At the DFT (PBEsol) level, a single B adatom on bare Ge(100), with buckled dimers (p(2×2)) (remark: the same calculation in r2SCAN+rVV10 missed its lab check on barriers; the adatom is metastable, as it's lower once it enters or rearranges the surface; it may sink or react before it hops) shows a hopping diffusion barrier in the second easiest direction of 0.612 eV.